compound & space group & functional & remark & result \\
\hline
AtCl3 & Cmc21, No. 36 & rVV10 & doubtful: it relaxed to a cell whose proportions differ from the given one's by over 8% & lowest zone-center optical phonon frequency (negative if imaginary) 39.47 cm^-1 \\
ScHfSbO6 & P312 & TASK & doubtful & mh* (harmonic average over directions) 1.618 mₑ \\
InSbO2 & P63/mmc, No. 194 & DFT-PBEsol & - & formation enthalpy -1.23 eV atom⁻¹ \\
VSi5C6 & P3m1 & DFT-PBEsol & - & c13 77.44 GPa; c33 481.5 GPa; c44 101.3 GPa; maximum site-projected spin moment 0.439 μ_B; νH 0.229; vL (polycrystal) 10.84 km/s \\
BaZnGe & P-6m2 & DFT-r2SCAN & - & volumetric mass density 5.546 g/cm³; avg. NN distance rNN 2.872 angstrom; lattice parameter a 4.400 angstrom; unit-cell parameter c 4.918 angstrom; average Zn-site bond length (3 nearest neighbors) 2.540 angstrom \\
Zr3Pt2NiGa3 & P-62m, No. 189 & DFT-HSE06 & - & DOS within ~0.2 eV of EF 0.178 states/eV per atom \\
ZrAu2Al & P63/mmc, No. 194 & DFT-r2SCAN & - & mean atomic volume 18.5 A^3/atom \\
Ca3Cd2P4 & C2/m, No. 12 & PET-OMat-S (machine-learned potential) & - & lowest zone-center optical phonon frequency (negative if imaginary) 74.15 cm^-1 \\